crystal, case, method, r(Ru···C) of the scissile bond in the transition structure [Å], "imaginary frequency of the transition state (magnitude, rigid slab) [cm-1]", net QTAIM charge on the adsorbate in the transition state [e], ΔZPE‡ (forward) [eV]
reaction Ru(C2H5)Cp(CO)2* → Ru(C2H5)Cp(CO)* + CO* on Ru(10-15) precovered with 4.1 C2H5 per nm², A = 1.69 nm², rev-vdW-DF2, 3.09, 50, -0.95, -0.02